Computed values

a-InGaZnO4 cooled at a rate of 3 × 10¹² K/s, In atom (neighbours O at 2.07, 2.15, 2.16, 2.24 and 2.38 Å; nearest metal Zn at 3.00 Å; 4.3 Å from the defect) at an O vacancy (charge +1; the missing O was bonded to 3 In and 1 Zn; nearest metals In at 2.1 Å, Zn at 2.2 Å, In at 2.6 Å, In at 3.1 Å and In at 3.3 Å); LAK on r²SCAN geometries (remark: a learned potential made the glass; it may ionize in a larger cell; this form is never the stable one in HSE06); s-orbital spin population in the atom's PAW sphere 0.008 electrons; atomic p spin population (PAW sphere) 0.000 electrons; on-site d spin population (PAW sphere) 0.001 electrons